Simulation summary

HSE03 run on tetragonal Sr-Pt-Au-In compound Sr2PtAuIn12 (space group No. 139) finished: calculated bandgap energy = 0.00 eV
DFT (r2SCAN) run on LaPtPb2Si (space group I4mm), -2.4% uniaxial strain along [110] finished: calculated bandgap energy = 0.00 eV
hybrid DFT (HSE06) run on W3Zn3O8 (space group R-3m) finished: calculated bandgap energy = 0.00 eV
GW (G₀W₀@HSE06) run on GaInPAs (space group Pmm2) finished: calculated bandgap energy = 1.34 eV
hybrid DFT (HSE06) run on tetragonal Hf-Pd-Cu compound HfPd2Cu (space group No. 139) finished: calculated bandgap energy = 0.00 eV
rVV10 run on CI2Se4 (space group Pna21), at 2 GPa finished: calculated bandgap energy = 0.95 eV
hybrid DFT (HSE06) run on Zr2PdAu3Al2 (space group P3m1) finished: calculated bandgap energy = 0.00 eV
hybrid DFT (HSE06) run on Ba2Ge2AsP3 (space group C2), +0.8% uniaxial strain along [001] finished: calculated bandgap energy = 1.05 eV